First-principles data

With r2SCAN+rVV10, we obtain for cubic MgBe₇Te₈ (P2₁3) a shear modulus μ of 35 GPa and an E of 88 GPa.

Calculations on MgBe3Te4 (P-43m) with HSE06 yield a computed band gap of 2.82 eV.

With r2SCAN, we obtain for the (11-26) rhombohedral YMg₃As₃ surface (R-3) a γ_surf of 0.81 J m-2.

Calculations on cubic BaF2 (Fm-3m) with r2SCAN yield a computed band gap of 7.41 eV. In the lab, it shows a band gap of 10.59 eV (fluorite, low temperature).

Calculations on La2BeO4 (P21/c) with HSEsol, of the electrons alone, at long wavelengths yield a n of 2.070 and a Δn of 0.056.

With r2SCAN+rVV10, we obtain for orthorhombic LiInTe₂ (Pmc2₁) a frequency of the softest optical mode at the Brillouin-zone center of 29 cm^-1 and a top of the phonon spectrum at Γ with the LO–TO correction applied of 349 cm^-1.

Calculations on cubic Cs₂Ni₂W₃O₁₂ (P2₁3) (temperature: 300) with r2SCAN+U (remark: without scattering by spins) yield a largest principal value of the r2SCAN+U BTE lattice thermal conductivity tensor at room temperature of 0.77 W/(m K), an average lattice thermal conductivity of the isotopically pure crystal at room temperature (BTE, r2SCAN+U) of 0.77 W/(m K), a r2SCAN+U phonon thermal conductivity in the a direction at room temperature from Boltzmann transport theory of 0.77 W/(m K), a r2SCAN+U phonon thermal conductivity in the b direction at room temperature from the Boltzmann transport equation of 0.77 W/(m K) and a lattice thermal conductivity along the c axis at room temperature (BTE, r2SCAN+U) of 0.77 W/(m K).

With r2SCAN, we obtain for the (110) tetragonal Ba₃PtS₂ surface (I4/mmm) a γ_surf of 0.37 J m-2.

Calculations on orthorhombic Mg₂NiO₃ (Immm) with r2SCAN+U yield a bulk modulus of 181 GPa.

With r2SCAN, harmonic, we obtain for rhombohedral Li₃Ag₂F₄ (R-3m) a min ω_opt(Γ) (r2SCAN, < 0 if imaginary) of 46 cm^-1, a frequency of the top phonon branch at Γ at the r2SCAN level, ignoring LO-TO splitting of 608 cm^-1, a min. cell-doubling phonon freq. (r2SCAN, imaginary as negative) of 22 cm^-1, a most negative vibrational frequency with the r2SCAN meta-GGA (0 if all frequencies are real) of 0 cm^-1, a maximum phonon frequency (r2SCAN) of 608 cm^-1 and a mean vibrational frequency from the r²SCAN functional of 258 cm^-1.

Calculations on orthorhombic La₄O₄Se₂S (Amm2) with r2SCAN yield an average volume per atom of 20.7 Å³/atom.

Calculations on Mg5RhPb (P4/mmm) with r2SCAN yield a calculated density of 4.87 g/cm^3, a signed distance to the hull of all other phases (positive above) of 21 meV/atom, a cohesive energy (E_coh) of 2.65 eV/atom and a total density of states (TDOS) at EF of 0.31 per eV per atom.

With r2SCAN, we obtain for CaY4Ga3 (I4/mcm) a spin polarization of the current (negative for minority spin) of -10 %, a smallest unscreened plasma frequency for any polarisation direction of 1.04 eV, a largest principal value of the plasma frequency tensor of 1.47 eV, a bulk resistivity times mean free path, ρ0λ of 61.7 10⁻¹⁶ Ω m², a resistivity–mean free path product along the most favorable axis of 52.0 10⁻¹⁶ Ω m² and a resistivity times electron mean free path along the axis where the product is largest of 98.0 10⁻¹⁶ Ω m².

Calculations on monoclinic KNa₂CaFe₂(PO₄)₃ (C2/c) with HSE06, on the structure from r2SCAN+U, of the electrons alone, at long wavelengths yield a n of 1.629 and a Δn of 0.020.

With r2SCAN+rVV10, we obtain for monoclinic La₁₆As₂O₁₆Te₃Se₂ (C2/m) a shear modulus μ of 45 GPa and an E of 115 GPa.

With r2SCAN, we obtain for hexagonal V₃ZnC₂ (P6₃/mmc) (remark: the magnetic order is undecided) a maximum magnetic moment on an individual atom of 0.15 μB, a magnetisation μ0M of 0.00 T, a magnitude of the spin polarisation P at the Fermi energy of 0.00 % and an energy gain of the FM state over the most stable alternative spin configuration of -1 meV per magnetic atom.